Simulation summary

Ge2C (I-4m2, no. 119) | DFT (PBEsol) | D(E) averaged from about 0.4 eV below to about 0.4 eV above EF: 0.096 states/eV per atom
cesium nitrate (CsNO3) (R32, no. 155) | hybrid DFT (HSE06) | formation energy from the elements: -1.0 eV atom⁻¹; vs experimental value: CsNO3 (P31): formation enthalpy -118.11 kcal/mol (298 K)
TaNbP2 (Pmm2, no. 25) | DFT (r2SCAN) | mean atomic volume: 16 Å³/atom
NbAl4 (R-3m, no. 166) | r2SCAN+SOC | mean atomic volume: 17 Å³/atom
VRh2Cu (Ama2, no. 40) | DFT (PBEsol) | θD from elastic constants: 438.9 K
BeAu2SiTe4 (I-4) | PET-OMat-S (machine-learned potential) | mean atomic volume: 28 Å³/atom
SnZn4Te2Se3 (Cm, no. 8) | DFT (r2SCAN) | formation energy from the elements: -0.6 eV atom⁻¹
Ba2CdH6 (Fm-3m, no. 225) | hybrid DFT (HSE06) | calculated direct gap Eg,dir: 2.559 eV | hole effective mass mh* harmonically averaged over directions: 0.371 m₀ | Hill shear modulus: 25.69 GPa | isotropic Young's modulus in the Voigt–Reuss–Hill (VRH) scheme: 62.26 GPa | elastic tensor component C11: 71.33 GPa | elastic tensor component C12: 18.33 GPa